{"formula": "CdHgZn2S4", "sg": "I-4", "xc": "GGA-PBEsol", "hole mass (harmonic mean over directions) [m_e]": 0.298, "shear modulus (Hill average) [GPa]": 24.45, "Young's modulus (Hill average) [GPa]": 65.64, "elastic constant C11 [GPa]": 89.83, "elastic constant C12 [GPa]": 60.52}